Computed values

We ran DFT-PBEsol on Mg4PbP2Sb2 (P4/mmm) and found that its E_form is -0.19 eV atom⁻¹.

When Sr2HfNbO6 (P4/mmm) is calculated with MACE-MPA-0 (machine-learned potential), the E_form is -3.20 eV atom⁻¹.

We ran AM05 on Fe5Ge (P4/mmm) (remark: doubtful: it includes the strain energy of another functional's geometry) and found that its E_form is -0.01 eV atom⁻¹.

We ran DFT (LDA) on L-Mg2NF (remark: doubtful: it includes the strain energy of another functional's geometry) and found that its E_form is -2.06 eV atom⁻¹.

We ran DFT-r2SCAN on ScCuPb (P63mc) and found that its E_form is -0.40 eV atom⁻¹.

We ran RPA@r2SCAN on TiMoS2Te2 (P-6m2) (remark: doubtful: it includes the strain energy of another functional's geometry) and found that its E_form is -0.83 eV atom⁻¹.

We ran PET-OMat-S (machine-learned potential) on SrNiSn3 (I4mm) and found that its E_form is -0.44 eV atom⁻¹.

We ran PET-OMat-S (machine-learned potential) on V2InC (P63/mmc) and found that its E_form is -0.39 eV atom⁻¹.

When TaMoPt8 (Cmmm) is calculated with SCAN (remark: doubtful: it includes the strain energy of another functional's geometry), the E_form is -0.36 eV atom⁻¹.

We ran DFT-HSE06 on ordered Cd0.2Zn0.8Se0.2Te0.8 (Imm2) and found that its E_form is -0.65 eV atom⁻¹.

We ran PET-OMat-S (machine-learned potential) on Pd4NiCuGa2 (P4/mmm) and found that its E_form is -0.44 eV atom⁻¹.

We ran DFT-r2SCAN on HfRuSi (Pnma) and found that its E_form is -0.98 eV atom⁻¹.

When ordered Mg0.2Hg0.8S0.4Se0.6 (R3m) is calculated with DFT-r2SCAN, the E_form is -0.48 eV atom⁻¹.

When Sc3RhCu2Al3 (P-62m) is calculated with DFT-r2SCAN, the E_form is -0.63 eV atom⁻¹.

We ran DFT-PBEsol on Hg4ZnSe5 (R-3m) and found that its E_form is -0.15 eV atom⁻¹.

We ran MS-B86bl on TiCo2PtAl2 (Amm2) (remark: doubtful: it includes the strain energy of another functional's geometry) and found that its E_form is -0.77 eV atom⁻¹.

When Ti2ZnGa3 (Cmmm) is calculated with OFR2 (remark: doubtful: it includes the strain energy of another functional's geometry), the E_form is -0.45 eV atom⁻¹.

We ran DFT-r2SCAN on Cu2HfS2Se (C2/m) (remark: doubtful: it includes the strain energy of another functional's geometry) and found that its E_form is -0.98 eV atom⁻¹.

We ran PET-OMAD-S (machine-learned potential) on Hf3VN (C2/m) and found that its E_form is -0.66 eV atom⁻¹.

We ran DFT-PBEsol on BaNiIrSi2 (I-4m2) and found that its E_form is -0.65 eV atom⁻¹.

We ran DFT-r2SCAN on Sc3Ni2Hg (P4/mmm) and found that its E_form is -0.49 eV atom⁻¹.

We ran vdW-DF-cx on CsSnPBr6 (P312) and found that its E_form is -1.08 eV atom⁻¹.

We ran DFT-PBEsol on Ti2Ni3Rh3 (R-3m) and found that its E_form is -0.55 eV atom⁻¹.

We ran DFT-r2SCAN on Sc2O (I41/amd) and found that its E_form is -2.17 eV atom⁻¹.